DFT results

Crystal	System	Functional	Remark	Result
thermal ALD of Ir on Ir(211) from Ir(CH2CHCH2)3, then O2, then H2	doses: 10 Pa for 2 s then 100 Pa for 10 s then 100 Pa for 10 s, with 5 s purges	a mean-field microkinetic model on r²SCAN+rVV10//rev-vdW-DF2 (worse than guessing on published processes)	this model missed its lab check; every site acts as a step edge in the model; the precursor already loosens a ligand as it lands; the model has no sink for the precursor's carbon, so any that stays limits growth; unlimited, CVD-like growth from an endless supply of gas, with solid C favoured	net Ir growth per cycle (100 °C) 26 atoms/nm²; net Ir growth per cycle (200 °C) 5700 atoms/nm²; net Ir growth per cycle (400 °C) 34 atoms/nm²
thermal IrSi ALD on IrSi(011) (Si termination, b < a < c) with IrH(PF$_3$)$_4$ precursor followed by Si$_2$H$_6$ co-reactant	doses: 10 Pa for 2 s then 100 Pa for 10 s, with 5 s purges	a mean-field microkinetic model on r²SCAN+rVV10//rev-vdW-DF2 (worse than guessing on published processes)	this model missed its lab check; growth from the precursor alone may be false; saturation is unsure, as dense layers rebuild the surface; no growth of IrSi; that may be false, as this functional puts deposition too far uphill; not yet steady	net Ir growth per cycle (100 °C) 0.00 atoms/nm²; net Si growth per cycle (100 °C) 0.00 atoms/nm²